When a neutral Si-on-Cu antisite (next to 2 Cu and 1 Si) in Cu<sub>4</sub>Ca<sub>3</sub>Si<sub>2</sub> (space group No. 12) (supercell size: 27 atoms, reference: pure elements) is calculated with r²SCAN, the defect formation energy is -0.95 eV.
When a neutral Ti-on-Al antisite in Ti3Nb2Al2C3 (space group R-3m) (40-atom cell, from the pure elements) is calculated with r²SCAN+SOC (remark: doubtful: it includes the strain energy of another functional's geometry), the defect formation energy is 1.14 eV.
When a neutral In vacancy (site 1 of 3) in GaIn<sub>6</sub>ScN<sub>8</sub> (space group No. 12) (supercell size: 32 atoms, reference: pure elements) is calculated with r²SCAN, the defect formation energy is 5.05 eV.
We ran HSE06 on a neutral Ge-on-Ti antisite in TiHfGe (space group No. 129) (supercell size: 24 atoms, reference: pure elements) (remark: doubtful: it includes the strain energy of another functional's geometry) and found that its defect formation energy is 0.25 eV.
When a neutral As vacancy in Nb5B2As (space group Fmmm) (32-atom cell, from the pure elements) is calculated with r²SCAN, the defect formation energy is 5.41 eV.
When a neutral native Ba interstitial in Ga<sub>3</sub>Ba<sub>2</sub>Si (space group No. 187) (supercell size: 24 atoms, reference: pure elements) is calculated with MS2 (remark: doubtful: it includes the strain energy of another functional's geometry), the defect formation energy is 2.48 eV.
When a neutral Ni vacancy (next to 3 In, 5 Ni and 3 Sn) in SnIn<sub>2</sub>Ni<sub>6</sub>Sb (space group No. 187) (supercell size: 30 atoms, reference: pure elements) is calculated with vdW-DF2, the defect formation energy is 0.30 eV.
We ran PBEsol on a neutral Pb vacancy (site 2 of 4) in SnPb<sub>7</sub>Se<sub>8</sub> (space group No. 2) (supercell size: 32 atoms, reference: pure elements) and found that its defect formation energy is 1.59 eV.